DFT results

DFT (r2SCAN) predicts that AlInN₂ (P3m1, #156) (-0.5% biaxial strain in the (11-20) plane) has a volume of 12.9 Å³/atom. DFT (PBEsol) gives Bi₂Na₂O₂SSe (P4mm, #99) (-1.5% uniaxial strain along [001]) a volume of 18.7 Å³/atom. r2SCAN+rVV10+SOC gives Zn₂Cd₃SSe₄ (R3m, #160) a volume of 25.2 Å³/atom. DFT (r2SCAN) predicts that Ca4HfGe3O12 (P-1) has a volume of 11.0 Å³/atom.